{"formula": "HfAuAg", "sg": "#107", "case": "neutral interstitial H atom (Hᵢ), 27-atom supercell, elemental reference states", "xc": "SevenNet-0 (machine-learned potential)", "formation energy [eV]": 0.10}